Computed values

Compound  Symmetry  System  Functional  Remark  Result
CH3CH2CH2CH2 adsorbed on Si-terminated CoSi2(111)  -  -  r2SCAN+rVV10//rev-vdW-DF2  the same calculation in rev-vdW-DF2 missed its lab check  formation energy relative to CH<sub>4</sub>(g) and H<sub>2</sub>(g) 2.07 eV
am-Ga<sub>2</sub>O<sub>3</sub>  -  O atom (neighbours Ga at 1.82 Å (which has 4 O), Ga at 1.90 Å (4 O), Ga at 1.92 Å (5 O); 2.94 Å from the defect) at an O vacancy (charge +1; the missing O was bonded to 3 Ga; nearest metals Ga at 1.7 Å, Ga at 1.7 Å, Ga at 1.8 Å, Ga at 3.7 Å and Ga at 3.7 Å)  HSE06 on r2SCAN geometries  a learned potential made the glass; this form is never the stable one in HSE06  s-orbital spin population in the atom's PAW sphere 0.008 electrons; α minus β p-electron population in the atom's PAW sphere 0.067 electrons
rock-salt MgO with 1 Be for Mg in 16 formula units  -  (001) film at -2% biaxial strain, space group Cm  r2SCAN+rVV10  not checked against measurements  mean bond distance around Mg 2.066 Å; shortest Mg bond length 2.004 Å; effective CN of Mg atoms 5.9; largest Mg displacement magnitude u<sub>max</sub> from ideal positions 0.08 Å; mean bond distance around Be 1.696 Å; shortest Be bond length 1.691 Å
adsorbed Ru monomer on compressively strained W(110) (1.5%, biaxial)  -  -  RPBE  the same calculation in r2SCAN+rVV10 missed its lab check on metal adatoms  E<sub>ad</sub>, free-atom reference (negative for exothermic adsorption) -6.182 eV
SiGe (F-43m) with N on 6.25% of the Ge sites (1.5×10²¹ cm⁻³)  -  ordered alloy, periodic array of neutral dopants, at the undoped r2SCAN lattice, site symmetry 3m, no spin-orbit coupling  LAK on r2SCAN geometries  not checked against measurements; another form is close in energy, and other methods may prefer it  magnetic moment per dopant atom 1 Bohr magnetons; atom-resolved magnetic moment M(N) 0.07 Bohr magnetons; magnetic moment μ<sub>NN</sub> on the neighbors of N 0.27 Bohr magnetons
intermediate of the gas-phase ligand exchange Hf(N(CH3)2)4 + BH3 → HfH(N(CH3)2)3 + BH2N(CH3)2  -  singlet, with both the old and the new bonds  ωB97X-D3(BJ)  -  interatomic distance R(Hf-N) for the bond cleaved during the reaction 2.27 Å; Mayer bond order for the hafnium–nitrogen bond that undergoes cleavage in the reaction 0.49; interatomic distance R(B-H) for the bond cleaved during the reaction 1.25 Å; Mayer bond order for the boron–hydrogen bond that undergoes cleavage in the reaction 0.76; separation of the hafnium and hydrogen atoms between which the reaction forms a bond 2.27 Å; Mayer bond order (MBO) of the Hf–H bond created during the reaction 0.17
HCO adsorbed on Ir(111) precovered with 13.6 F per nm²  -  1.03 nm² cell  rev-vdW-DF2  this method missed its lab check on clean surfaces  formation energy referenced to gas-phase CH<sub>4</sub>, H<sub>2</sub>O and H<sub>2</sub> 0.74 eV; ΔE<sub>ads</sub> relative to the clean surface (positive = weaker adsorption) -0.40 eV
decomposition of surface-bound HCN to surface-bound CH and N on Rh(111) with 2.0 coadsorbed CN per nm²  -  1.01 nm² cell  harmonic transition-state theory on RPBE//rev-vdW-DF2  -  log10(k<sub>f</sub>/s⁻¹) at 200 °C 3.7; log10(k<sub>f</sub>/s⁻¹) at 300 °C 5.3; log10(k<sub>f</sub>/s⁻¹) at 400 °C 6.5; log₁₀(k_−1/s⁻¹), reverse step, per site with θ = 1 for each reacting adsorbate, T = 300 °C 0.1
TiBr4  Pa-3  -  rev-vdW-DF2  not checked against measurements  harmonic formation free energy at 200 °C relative to solid Ti and gaseous Br<sub>2</sub> at 1 bar -1.160 eV per atom; harmonic formation free energy at 300 °C relative to solid Ti and gaseous Br<sub>2</sub> at 1 bar -1.105 eV per atom; harmonic formation free energy at 400 °C relative to solid Ti and gaseous Br<sub>2</sub> at 1 bar -1.051 eV per atom
HfO<sub>2</sub> in the polar orthorhombic Pca2_1 phase  -  (111) film at +1% biaxial strain, single domain, axis 1 the long one and 3 along the polarization as counted from fluorite  PBEsol  not checked against measurements  out-of-plane d<sub>33</sub>,f of a substrate-clamped film -1.37 pm/V
indium zinc oxide (amorphous, 1 In per 3 Zn)  -  Zn atom (neighbours O at 1.97, 1.99 and 2.03 Å; H at 1.59 Å; nearest metal Zn at 2.75 Å; 1.59 Å from the defect) at an O vacancy holding one H (charge -1; as H on metal; the missing O was bonded to 1 In and 3 Zn; nearest metals Zn at 1.5 Å, Zn at 1.7 Å, Zn at 1.8 Å, Zn at 2.6 Å and Zn at 2.9 Å)  r2SCAN  not checked against measurements; a learned potential made the glass; metals trap two of the electrons, and in HSE06 such forms are almost never as stable as charge +1; without the cell's charged background, about 0.2 eV higher per unit of positive charge; with the core hole its sign may differ  initial-state zinc 1s core-electron binding energy minus its mean value in the film without defects 0.19 eV; defect-induced initial-state shift in the Zn 1s binding energy of the same atom 0.33 eV
unimolecular gas-phase decomposition of Y(SH) to Y + SH  -  -  CCSD(T)//ωB97X-D3(BJ)  not checked against measurements; an atom's spin-orbit lowering may be too small  bond dissociation energy at 0 K 3.94 eV
(10-10)-plane 180° domain wall of wz-ZnO  -  the zigzag inversion boundary IDB*, at +1% biaxial strain across the polar axis  HSE06 on r2SCAN+rVV10 geometries  not checked against measurements  γ<sub>DW</sub> 136.3 mJ/m²; domain-wall migration barrier per unit area 201.8 mJ/m²
am-InGaZnO<sub>4</sub>  -  O atom (neighbours Ga at 1.98 Å (which has 4 O), In at 2.13 Å (5 O), Zn at 2.16 Å (5 O), In at 2.20 Å (5 O); 2.27 Å from the defect) at an O vacancy (charge +2; the missing O was bonded to 1 In, 2 Ga and 1 Zn; nearest metals Ga at 2.3 Å, In at 2.4 Å, Ga at 2.5 Å, Ga at 2.8 Å and Zn at 2.9 Å), 1 eV broadening, energy scale calibrated to ZnO's measured peak  r2SCAN with half a core hole  such values missed their lab check; a learned potential made the glass  X-ray absorption onset E<sub>onset</sub> at the O K edge (0.25 Mb criterion) 531.53 eV; O K-edge XAS centroid (528–548 eV) 538.95 eV; location of the 1st of 4 maxima in the O K-edge absorption cross-section 534.0 eV; E<sub>peak</sub> (O K-edge XAS, 2nd of 4 peaks) 538.6 eV; O K-edge photoabsorption peak location (no. 3 of 4) 540.7 eV; O K-edge XANES peak energy (peak 4 of 4) 544.9 eV
thermal ALD of RuAl on Al-terminated RuAl(100) from Ru(dmbd)(CO)3, then Al(CH3)3, then H2  -  doses: 10 Pa for 2 s then 100 Pa for 10 s then 100 Pa for 10 s, with 5 s purges, dmbd: 2,3-dimethylbutadiene  a mean-field microkinetic model on optB88-vdW//rev-vdW-DF2 (worse than guessing on published processes)  this model missed its lab check; growth from the precursor alone may be false; the model has no sink for the precursor's carbon, so any that stays limits growth; no growth of RuAl, with solid Al2O3 favoured; that may be false, as this functional puts deposition too far uphill; not yet steady  net Al gain per ALD cycle at a substrate temperature of 300 °C 0.031 atoms/nm²; net Ru gain per ALD cycle at a substrate temperature of 300 °C 0.00 atoms/nm²
Kr–Ba pair (neutral atoms, isolated)  -  lowest electronic state found, relative to the separate atoms  scalar-relativistic PBE0  not checked against measurements  pair interaction energy at an interatomic distance of 1.4 Å 66.50 eV; pair interaction energy at an interatomic distance of 1.5 Å 48.32 eV; pair interaction energy at an interatomic distance of 1.6 Å 34.91 eV; pair interaction energy at an interatomic distance of 1.8 Å 18.24 eV; pair interaction energy at an interatomic distance of 2 Å 9.574 eV; pair interaction energy at an interatomic distance of 2.2 Å 4.990 eV